Calculated properties

UCaLiF8 (110) surface (space group No. 82), top layer F, then Ca, from the bulk band edges by r2SCAN+U → electron affinity 6.06 eV
TiAlN2 (space group No. 123), N vacancy (V_N) diffusion, path: the easiest that leads in all three directions by r2SCAN on a learned potential's paths → migration barrier in all three directions 4.32 eV
ordered PbZr0.2Ti0.8O3 (space group No. 35), O vacancy, 2b position, fractional coordinates 0, 0.5, 0.89 by r2SCAN with HSE06 band edges (remark: further charges may be stable) → transition level above valence band (+2/+1) 2.52 eV, transition level below conduction band (+2/+1) 0.69 eV
Hf3SiN (100) surface (space group No. 63), top layer Hf3SiN, then Hf3SiN by r²SCAN → outer atoms move out from slab middle (Hf) -0.09 Å, outer atoms move out from slab middle (Si) 0.15 Å, outer atoms move out from slab middle (N) -0.25 Å
SnIn2Te (101) surface (space group No. 122), top layer half a plane of In, then Te, from the bulk band edges by HSE06 → ionization energy 4.75 eV
AlIn2N3 (space group No. 36), C-for-N substitution, 8b lattice site, (x, y, z) = (0.15, 0.18, 0.6), host decomposition phases as chemical reservoirs by r2SCAN with HSE06 band edges → formation energy with Fermi level in mid gap 3.58 eV
RhScLa2O6 (010) surface (space group No. 14), top layer 2 O, then La, from the bulk band edges by HSE06 → electron affinity 2.01 eV
GeTe (space group Pnma), (100) surface, ending in Ge over Te, from the bulk band edges by r2SCAN+rVV10 → electron affinity 4.11 eV; vs expt.: GeTe (R3m): electron affinity = 4.2 eV (2e+20 carriers per cm³, from Al-Al2O3-GeTe junction, tunnelling)
Cd2K3SbO6 (space group No. 12), K-on-Cd antisite by r2SCAN with HSE06 band edges (remark: further charges may be stable) → emission width at 300 K (electron capture at charge 0) 0.58 eV
alpha-quartz SiO2, H-O pair (H_i–O_i) by HSE06 → transition level above valence band (+1/0) 2.29 eV, transition level below conduction band (+1/0) 5.49 eV, transition level above valence band (0/-1) 2.77 eV, transition level below conduction band (0/-1) 5.01 eV
tetragonal TiPbO3, H at an interstitial site by HSE06 → zero phonon line (hole capture at charge 0) 2.74 eV, relaxation energy (hole capture at charge 0) 0.87 eV, mean phonon energy (hole capture at charge 0) 81 meV, lower bound on the Huang Rhys factor (hole capture at charge 0) 10.8, classical barrier to nonradiative capture (hole capture at charge 0) 1.01 eV, emission peak if radiative (hole capture at charge 0) 1.87 eV
β-Ga2O3 (space group C2/m), Be on Ga's site next to F on O's site by HSE06 (remark: shallow levels aren't counted) → highest stable charge 1 e, lowest stable charge 0 e
ordered SrZr0.75Ti0.25O3 (space group No. 2), Al-for-Ti substitution by r2SCAN with HSE06 band edges (remark: further charges may be stable) → transition level above valence band (0/-1) 0.98 eV, transition level below conduction band (0/-1) 3.26 eV
ZrAuIn (space group F-43m), self-trapped electron by r²SCAN (remark: no self-trapped carrier was found) → trapping energy 0.00 eV
SrAgP (space group P63/mmc), Li on Sr's site by r2SCAN with HSE06 band edges → transition level above valence band (0/-1) 0.01 eV, transition level below conduction band (0/-1) 0.88 eV
ordered Mg0.25Zn0.75Se (space group No. 215) by r2SCAN with HSE06 band edges → p type limit above valence band -0.14 eV, n type limit below conduction band -0.17 eV
cubic CdRbF3 (100) surface (space group No. 221), top layer CdF2, then RbF, from the bulk band edges by r²SCAN → electron affinity 2.61 eV
SnNiBr6 (space group No. 163) by r2SCAN+U+rVV10 → nearest neighbours (Ni–Br) 2.56 Å, nearest neighbours (Sn–Br) 2.62 Å
Sr2PtO8H8 (010) surface (space group No. 14), top layer H, then O, from the bulk band edges by HSE06 → electron affinity 1.40 eV
GaZn2AgO4 (space group No. 121), N-for-O substitution by r2SCAN with HSE06 band edges (remark: further charges may be stable) → transition level above valence band (+1/0) 0.59 eV, transition level below conduction band (+1/0) 1.05 eV
ordered BaHf0.5Ti0.5O3 (space group No. 99), O vacancy, 1b position, fractional coordinates 0.5, 0.5, 0.96 by r2SCAN with HSE06 band edges (remark: further charges may be stable) → zero phonon line (hole capture at charge +1) 3.37 eV, relaxation energy (hole capture at charge +1) 0.80 eV, mean phonon energy (hole capture at charge +1) 84 meV, lower bound on the Huang Rhys factor (hole capture at charge +1) 9.6, classical barrier to nonradiative capture (hole capture at charge +1) 2.05 eV, emission peak if radiative (hole capture at charge +1) 2.57 eV
alpha-FeP4, O-for-P substitution, Wyckoff position 4e at (0.35, 0.11, 0.15) by r2SCAN with HSE06 band edges → zero phonon line (hole capture at charge 0) 1.10 eV, relaxation energy (hole capture at charge 0) 0.11 eV, mean phonon energy (hole capture at charge 0) 40 meV, lower bound on the Huang Rhys factor (hole capture at charge 0) 2.6, classical barrier to nonradiative capture (hole capture at charge 0) 2.33 eV, emission peak if radiative (hole capture at charge 0) 1.00 eV
C8H12Cu2O8P2 (001) surface (space group No. 14), top layer H (out of H2P), then H (out of HO), HO, half a plane of C, O (out of HO), HP (out of H2P) and CH by r2SCAN+rVV10 → filled surface states above valence top 0.33 eV, empty surface states below conduction bottom 0.33 eV, tensile surface stress averaged over directions 0.3 N/m
LaAlO3 (space group R-3c), K migration by the interstitial mechanism, rhombohedral, charge +1 by r²SCAN → migration barrier (in all three dimensions) 1.34 eV
Mn2CoAl (space group F-43m), dilute Si solute by r²SCAN (remark: it replaces Al) → heat of solution at saturation 0.27 eV, change of volume -5.0 Å³ per solute atom
HfZrO4 (space group Pc), Sc on Hf's site next to Si on Hf's site, an ordered alloy by HSE06 (remark: the host may rearrange around Sc_Hf–Si_Hf(+1)) → binding energy (positive if they attract) (Sc_Hf(0) + Si_Hf(+1) → Sc_Hf–Si_Hf(+1)) 0.13 eV
2H-MoS2, Cl-W pair (Cl_S–W_Mo) by HSE06 → binding energy (positive if they attract) (Cl_S(+1) + W_Mo(0) → Cl_S–W_Mo(+1)) -0.05 eV, binding energy (positive if they attract) (Cl_S(0) + W_Mo(0) → Cl_S–W_Mo(0)) -0.07 eV
ZnSr2SbP (space group No. 11), Zn vacancy, at the chemical potential limit most favorable to the defect by r2SCAN+rVV10 with HSE06 band edges (remark: further charges may be stable) → formation energy with Fermi level in mid gap 1.28 eV
bulk 2H-WSe2, Co hopping between interstitial positions, q=+1, unpaired electrons: 2 by r²SCAN → migration barrier (within the (0 0 1) plane) 0.59 eV, upper bound on the migration barrier (in all three dimensions) 2.32 eV
ordered CuIn0.5Al0.5Te2 (space group No. 121), Si-for-Al substitution, at the chemical potential limit most favorable to the defect by r2SCAN+rVV10 with HSE06 band edges → formation energy with Fermi level at valence band top (charge +1) 0.05 eV, formation energy with Fermi level at valence band top (charge 0) 1.20 eV, formation energy with Fermi level at valence band top (charge -1) 2.36 eV, formation energy with Fermi level at valence band top (charge -2) 4.10 eV
MnP-type RhSb by r²SCAN → nearest neighbours (Rh–Sb) 2.60 Å
GaScZn3BaO7 (11-20) surface (space group No. 186), top layer half a plane of Zn2O4, then BaZnScGaO3, from the bulk band edges by HSE06 → ionization energy 6.95 eV